Formula; Symmetry; Case; Theory; Remark; Result
Gd6MoO12; R-3; N_{O} (next to 4 Gd), 8.33% N substitution; DFT (r2SCAN); doubtful; "total spin magnetic moment of the cell 41 μ_B; largest atomic spin magnetic moment 6.744 μ_B"
LiAlSe2; I-42d; Ge_{Al}, 10% Ge substitution; DFT-PBEsol; -; "total spin magnetic moment of the cell 0.999 μ_B; largest atomic spin magnetic moment 0.167 μ_B"
β-SeO2; -; Fe_{Se} (site 1 of 2), 25% Fe substitution; LDA+U; -; "total spin magnetic moment of the cell 4 μ_B; largest atomic spin magnetic moment 3.373 μ_B"
SiWO5; C2/c; Ga substituting for Si, 1 in 4; SCAN+rVV10; -; "total spin magnetic moment of the cell 1 μ_B; largest atomic spin magnetic moment 0.089 μ_B"
tetragonal BaWO4; -; Cu_{W}, 25% Cu substitution; PBEsol+SOC; -; "total spin magnetic moment of the cell 4.983 μ_B; largest atomic spin magnetic moment 1.070 μ_B; maximum absolute local orbital moment 0.052 μ_B"
CrRu2Zn; P4/mmm; Mg_{Zn}, 12.5% Mg substitution; AM05; doubtful; total spin magnetic moment of the cell 0.035 μ_B
Rb2OsF2Br4; C2/m; Ga_{Os}, 1-in-4 replacement; LDA+U; -; "total spin magnetic moment of the cell 7 μ_B; largest atomic spin magnetic moment 1.594 μ_B"
MgS; P63mc; As substituting for S (site 2 of 3), 1 in 24; DFT (r2SCAN); -; "total spin magnetic moment of the cell 1 μ_B; largest atomic spin magnetic moment 0.343 μ_B"
LiO; C2/m; Mg substituting for Li, 12.5% Mg; WC; -; "total spin magnetic moment of the cell 1 μ_B; largest atomic spin magnetic moment 0.347 μ_B"
ZrSiO4; I41/amd; Lu substituting for Zr, 1 in 8; DFT (r2SCAN); doubtful: the moment doesn't fit the electron count, so bands are partly filled on this k-mesh; "total spin magnetic moment of the cell 0.717 μ_B; largest atomic spin magnetic moment 0.036 μ_B"
beta-PtO2; Pnnm; Al substituting for Pt, 1 in 8; DFT-PBEsol; doubtful; "total spin magnetic moment of the cell 0.108 μ_B; largest atomic spin magnetic moment 0.008 μ_B"
RbVBr3; P63/mmc; Va_{V}^0, 30 atoms/cell; DFT-PBEsol; -; "total spin magnetic moment of the cell 13 μ_B; largest atomic spin magnetic moment 2.371 μ_B"
Y4Sb3Bi; Pm-3m; Va_{Y}^0 (next to 6 Sb), 32 atoms/cell; hybrid DFT (HSE06); doubtful; "total spin magnetic moment of the cell 0.000 μ_B; largest atomic spin magnetic moment 0.000 μ_B"
YScIn2N4; P2/m; Va_{N}^0 (next to 3 In, 2 Sc and 1 Y), 32 atoms/cell; hybrid DFT (HSE06); doubtful: the k-mesh, or the interpolation on it, may be too coarse; "total spin magnetic moment of the cell 0.000 μ_B; largest atomic spin magnetic moment 0.000 μ_B"
chalcopyrite AgAlS2; I-42d; Fe_{Al}, 10% Fe substitution; r2SCAN+rVV10; -; "total spin magnetic moment of the cell 5 μ_B; largest atomic spin magnetic moment 3.673 μ_B"
ordered In0.25Ga0.75P0.5As0.5; Amm2; Sn_{As}, 1-in-8 replacement; PBEsol+D3; doubtful; "total spin magnetic moment of the cell 0.000 μ_B; largest atomic spin magnetic moment 0.000 μ_B"